compound; space group; case; theory; remark; result
(110)-oriented Sc4PS4 surface; I4/m, no. 87; 11.5 Å film; HSEsol; -; electronic DOS in a window of about ±0.2 eV centered on the Fermi energy 0.212 states/eV per atom
(100)-oriented Mg5Zr4 surface; I4/mmm, no. 139; 9.8 Å film; DFT-HSE06; doubtful; electronic DOS in a window of about ±0.2 eV centered on the Fermi energy 0.494 states/eV per atom
(110)-oriented ordered Mg0.5Zn0.5Hf0.5Zr0.5 surface; P4mm, no. 99; 8.7 Å film; HISS+SOC; -; electronic DOS in a window of about ±0.2 eV centered on the Fermi energy 0.611 states/eV per atom
(001)-oriented TiV3 surface; Cmcm, no. 63; 10.5 Å film; vdW-DF-C09; -; electronic DOS in a window of about ±0.2 eV centered on the Fermi energy 1.608 states/eV per atom
SrAu3Si2; C2/m; (100) surface, 21.9 Å film; DFT-r2SCAN; -; electronic DOS in a window of about ±0.2 eV centered on the Fermi energy 0.308 states/eV per atom
RuCoCu2; P4/mmm; (110) surface, 3.5 Å film; DFT-HSE06; -; "electronic DOS in a window of about ±0.2 eV centered on the Fermi energy 0.386 states/eV per atom; spin polarization near E_F -18.16 %; largest single-site spin moment (m_max) 2.071 Bohr magnetons"
Co2Cu5; I4/mmm; (101) surface, 10.0 Å film; DFT-r2SCAN; -; "electronic DOS in a window of about ±0.2 eV centered on the Fermi energy 0.457 states/eV per atom; spin polarization near E_F -33.65 %; largest single-site spin moment (m_max) 2.090 Bohr magnetons"
(10-10)-oriented CrRh2 surface; P6_3/mmc, no. 194; 6.9 Å film; GAM; doubtful; "electronic DOS in a window of about ±0.2 eV centered on the Fermi energy 1.228 states/eV per atom; spin polarization near E_F 5.91 %; largest single-site spin moment (m_max) 2.948 Bohr magnetons"